Simulation summary

Task: estimate the r2SCAN+rVV10 result for monoclinic HfTe$_{3}$(001)/trigonal HfS$_{2}$(0001) (remark: this method failed a lab check: work of separation).
Answer: ideal work of separation (W$_{sep}$) 0.28 J/m²

Q: What does r2SCAN+rVV10 give for orthorhombic PdGe(011)/rhombohedral PtCoO$_{2}$(0001)?
A: The ideal work of separation (W$_{sep}$) is 4.08 J/m², the d$_{min}$ (film–substrate) is 2.27 Å and the ΔΦ (PdGe relative to PtCoO$_{2}$) is -0.51 eV.